First-principles data

According to vdW-DF, In2Ti2O7 in No. 12 (+2% (001) biaxial strain, out-of-plane dimension fixed) has an E(ε) − E(0) of 9.519 meV atom⁻¹ and a ⟨σ∥⟩ (tension positive) of 4.973 GPa. According to GGA-PBEsol, FeIr3 in No. 221 (+0.8% [001] uniaxial strain) has an axial stress under uniaxial loading (tensile positive) of 2.859 GPa.